Simulation summary

crystal & space group & system & measured & method & result \\
\hline
wurtzite GaP & P63mc & - & GaP (zincblende, F-43m): Debye temperature 445 K & LDA & θ$_D$ from the mean sound velocity 437.0 K \\
Mg$_8$S$_7$Se & #156 & uniaxial [1-100] strain of -0.5% & - & PBE & strain energy 0.101 meV/atom; uniaxial stress (tension positive) -0.269 GPa \\
In$_2$GaAlN$_4$ & #8 & - & - & PBE & lattice parameter a 12.37 Å; cell parameter along the b axis 3.360 Å; lattice constant c 5.869 Å; crystal density 5.885 g cm⁻³; nearest-neighbor distance averaged over all atoms 1.993 Å; conventional unit cell angle β 117.9 ° \\
Ta$_2$Cu & #123 & - & - & PBEsol & bulk modulus 177 GPa \\